RPBE//rev-vdW-DF2 predicts that CH3 adsorbed on Si-terminated C54-TiSi2(111) precovered with 3.9 (Cp) per nm² (1.82 nm² cell) (remark: the same calculation in rev-vdW-DF2 missed its lab check on clean surfaces; the layer has a lower arrangement that the search missed) has a surface binding energy of the adsorbate, E_b (negative if bound) of -1.40 eV. optB88-vdW//rev-vdW-DF2 gives SiHCl3 adsorbed on Si-terminated Mo3Si(110) precovered with 8.9 Si per nm² (1.35 nm² cell) (remark: the same calculation in rev-vdW-DF2 missed its lab check on clean surfaces) a surface binding energy of the adsorbate, E_b (negative if bound) of -0.60 eV. optB88-vdW//rev-vdW-DF2 gives SiH4 adsorbed on Si-terminated CoSi2(111) precovered with 1.3 iPr-amd per nm² (1.49 nm² cell, iPr-amd: N,N'-diisopropylacetamidinate) (remark: the same calculation in rev-vdW-DF2 missed its lab check on clean surfaces) a surface binding energy of the adsorbate, E_b (negative if bound) of -0.34 eV. HSE06-D3//r2SCAN+rVV10 predicts that Sn(NMe2)4 adsorbed on bare GaAs(110) (coverage 0.74 per nm², intact) (remark: the same calculation in r2SCAN+rVV10 missed its lab check; partly dissociated, with a bond stretched by over 18%) has an adsorption energy, negative when adsorption is favourable of -2.43 eV. optB88-vdW//rev-vdW-DF2 gives HCHO adsorbed on Mo(110) with a precoverage of 12.5 CO nm⁻² (1.12 nm² cell) (remark: the same calculation in rev-vdW-DF2 missed its lab check on clean surfaces) a surface binding energy of the adsorbate, E_b (negative if bound) of -0.81 eV and a change in adsorption energy relative to the clean surface (positive = weaker binding) of 1.52 eV. optB88-vdW//rev-vdW-DF2 gives WO₂Cl₂ adsorbed on the O-precovered (12.9 nm⁻²), Si-terminated (112) surface of tetragonal WSi₂ (1.24 nm² cell) (remark: the same calculation in rev-vdW-DF2 missed its lab check on clean surfaces; the surface itself rearranges; an adsorbed state may be short-lived; it may split as it lands; may include a further rebuilding of the surface) a surface binding energy of the adsorbate, E_b (negative if bound) of -1.25 eV. r2SCAN+rVV10 predicts that ZrCl4 adsorbed on hydroxylated α-Al2O3(1-102), with 4.1 terminal OH and 4.1 bridging OH per nm² (coverage 0.82 per nm², intact) (remark: not checked against measurements; a bond of the surface opens) has an adsorption energy, negative when adsorption is favourable of -3.43 eV. rev-vdW-DF2//r2SCAN+rVV10 predicts that WCl5 adsorbed on α-cristobalite SiO2(101) with 4.9 Si-CH3 per nm² (coverage 0.61 per nm², intact) (remark: not checked against measurements; at best metastable, as a reacted form is lower in r2SCAN+rVV10) has an adsorption energy, negative when adsorption is favourable of -0.32 eV. RPBE//rev-vdW-DF2 gives RhF₆(ads) on (Al,Rh)-terminated RhAl(110) (Rh precoverage = 15.8 atoms/nm²) (1.01 nm² cell) (remark: the same calculation in rev-vdW-DF2 missed its lab check on clean surfaces; the surface itself rearranges; the program warned about an electronic state) a surface binding energy of the adsorbate, E_b (negative if bound) of -3.18 eV. ωB97M-V//r2SCAN+rVV10 gives B2H6 adsorbed on hydroxylated monoclinic HfO2(001), with 7.6 bridging OH per nm² (coverage 0.95 per nm², intact) (remark: not checked against measurements; at best metastable, as a reacted form is lower in r2SCAN+rVV10) an adsorption energy, negative when adsorption is favourable of -0.45 eV. optB88-vdW//rev-vdW-DF2 predicts that IrCp(CO)2 adsorbed on Ir(211) precovered with 7.7 CO per nm² (1.82 nm² cell) (remark: the same calculation in rev-vdW-DF2 missed its lab check on clean surfaces; an adsorbate's ring lies on the surface, and has nearly left its metal; an adsorbed state may be short-lived) has a surface binding energy of the adsorbate, E_b (negative if bound) of -2.82 eV. rev-vdW-DF2 predicts that adsorbed CH₂NH on the Al-terminated ZrAl₃(110) slab in the D0₂₃ structure (remark: this method missed its lab check) has a surface binding energy of the adsorbate, E_b (negative if bound) of -1.80 eV and a formation energy w.r.t. CH₄(g) + NH₃(g) + H₂(g) of 0.60 eV. rev-vdW-DF2//r2SCAN+rVV10 predicts that N₂ on the bare (0001) facet of hexagonal La₂O₃ (coverage 0.83 per nm², intact) has an adsorption energy, negative when adsorption is favourable of -0.18 eV. rev-vdW-DF2 gives PH₃(ads) on RuAl(110) with Al/Ru termination (remark: this method missed its lab check; some starts fell apart, so it may be short-lived) a surface binding energy of the adsorbate, E_b (negative if bound) of -1.72 eV. optB88-vdW//rev-vdW-DF2 gives Sc(acac)3 adsorbed on Al/Sc-terminated Al3Sc(111) precovered with 6.9 H per nm² (2.03 nm² cell, acac: acetylacetonate) (remark: the same calculation in rev-vdW-DF2 missed its lab check on clean surfaces; the search may have missed a lower arrangement of the layer) a surface binding energy of the adsorbate, E_b (negative if bound) of -2.52 eV and a change in adsorption energy relative to the clean surface (positive = weaker binding) of 0.62 eV. optB88-vdW//rev-vdW-DF2 gives Ni(CH2CHCH2)2 adsorbed on Al/Ni-terminated NiAl(110) precovered with 12.8 Al per nm² (0.94 nm² cell) (remark: the same calculation in rev-vdW-DF2 missed its lab check on clean surfaces; the surface itself rearranges) a surface binding energy of the adsorbate, E_b (negative if bound) of -2.09 eV. r2SCAN+rVV10 predicts that ruthenocene on clean Cu(110) (coverage 0.93 per nm², intact) (remark: this method missed its lab check; partly dissociated, with a bond stretched by over 18%) has an adsorption energy, negative when adsorption is favourable of -1.13 eV. rev-vdW-DF2//r2SCAN+rVV10 predicts that aniline adsorbed on bare diamond(100), with symmetric dimers (2×1) (coverage 0.99 per nm², intact) (remark: the same calculation in r2SCAN+rVV10 missed its lab check) has an adsorption energy, negative when adsorption is favourable of -5.59 eV. optB88-vdW//rev-vdW-DF2 gives CH3CH2OH adsorbed on Pt(111) (remark: the same calculation in rev-vdW-DF2 missed its lab check) a surface binding energy of the adsorbate, E_b (negative if bound) of -0.73 eV and a formation energy w.r.t. CH₄(g) + H₂O(g) + H₂(g) of 0.91 eV. RPBE//rev-vdW-DF2 gives O3 adsorbed on Rh(211) precovered with 1.7 (Cp) per nm² (1.78 nm² cell) (remark: the same calculation in rev-vdW-DF2 missed its lab check on clean surfaces; an adsorbed state may be short-lived; it may split as it lands; the search may have missed a lower arrangement of the layer) a surface binding energy of the adsorbate, E_b (negative if bound) of -2.54 eV. r2SCAN+rVV10//rev-vdW-DF2 gives SiH4 adsorbed on Ni/Si-terminated NiSi(111) precovered with 6.9 Cl per nm² (1.16 nm² cell) (remark: the same calculation in rev-vdW-DF2 missed its lab check on clean surfaces) a surface binding energy of the adsorbate, E_b (negative if bound) of -0.36 eV. optB88-vdW//rev-vdW-DF2 predicts that Al(CH₃)₂F(ads) on Ni₂Al₃(101̄1) with Al termination (remark: the same calculation in rev-vdW-DF2 missed its lab check) has a surface binding energy of the adsorbate, E_b (negative if bound) of -1.82 eV and a ΔE_f [Al(s), CH₄(g), HF(g), H₂(g) reference] of -2.15 eV. r2SCAN+rVV10//rev-vdW-DF2 predicts that atomic I adsorbed on Co/Si-terminated CoSi(100) precovered with 4.3 PF3 per nm² (1.17 nm² cell) (remark: the same calculation in rev-vdW-DF2 missed its lab check on clean surfaces; the slab's lower magnetic state isn't used) has a surface binding energy of the adsorbate, E_b (negative if bound) of -2.67 eV and a change in adsorption energy relative to the clean surface (positive = weaker binding) of 0.12 eV. HSE06-D3//r2SCAN+rVV10 predicts that SiH₂Cl₂ on the Si(100)-(2×1):Br surface, one Br on every dimer atom (coverage 0.85 per nm², intact) (remark: not checked against measurements) has an adsorption energy, negative when adsorption is favourable of -0.35 eV. r2SCAN+rVV10 gives Sn(NMe2)4 adsorbed on θ-TaN(0001), with a full layer of NH in the places of the next N (coverage 1.12 per nm², intact) (remark: not checked against measurements; an idealized termination) an adsorption energy, negative when adsorption is favourable of -0.93 eV. r2SCAN+rVV10 gives SiMe3Cl adsorbed on zinc-blende ZnS(110), with one H2S for each top Zn, a third of them split into SH and H (coverage 0.82 per nm², intact) (remark: not checked against measurements) an adsorption energy, negative when adsorption is favourable of -0.44 eV. ωB97M-V//r2SCAN+rVV10 gives pyridine adsorbed on bare 4H-SiC(11-20) (coverage 0.93 per nm², intact) (remark: the same calculation in r2SCAN+rVV10 missed its lab check) an adsorption energy, negative when adsorption is favourable of -3.94 eV. r2SCAN+rVV10 gives SiH3(NiPr2) adsorbed on bare Pd(111) (coverage 0.95 per nm², intact) (remark: this method missed its lab check; at best metastable, as a reacted form is lower in r2SCAN+rVV10) an adsorption energy, negative when adsorption is favourable of -1.14 eV. optB88-vdW//rev-vdW-DF2 gives O₃ adsorbed on the (101̄5) surface of Ru precovered with 1.2 chd per nm² (1.69 nm² cell, chd: 1,3-cyclohexadiene) (remark: the same calculation in rev-vdW-DF2 missed its lab check on clean surfaces; includes a transfer of charge that depends on the cell, and is probably overstated; an adsorbed state may be short-lived; only a state on top of the layer, and a chemisorbed one may have been missed; it may split as it lands) a surface binding energy of the adsorbate, E_b (negative if bound) of -0.71 eV. optB88-vdW//rev-vdW-DF2 predicts that Zn(C₂H₅)₂ adsorbed on the W(110) surface (remark: the same calculation in rev-vdW-DF2 missed its lab check; some starts fell apart, so it may be short-lived) has a surface binding energy of the adsorbate, E_b (negative if bound) of -1.80 eV and an E_f [reference phases: Zn(s), CH₄(g), H₂(g)] of 1.90 eV. RPBE-D3//r2SCAN+rVV10 gives CF₂ on an AlN(101̄0) slab terminated by one NH₂ per top Al atom and one H per top N atom (coverage 1.08 per nm², intact) (remark: not checked against measurements; at best metastable, as a reacted form is lower in r2SCAN+rVV10) an adsorption energy, negative when adsorption is favourable of -0.95 eV. RPBE-D3//r2SCAN+rVV10 predicts that Si₂Cl₆ on fluorinated anatase-phase TiO₂(101) with terminal and bridging F densities of 5.2 and 5.2 nm⁻² (coverage 0.86 per nm², intact) (remark: not checked against measurements) has an adsorption energy, negative when adsorption is favourable of -0.45 eV.